## NbOTe (space group No. 65)
GGA-PBE results
average volume per atom: 18.9 Å^3/atom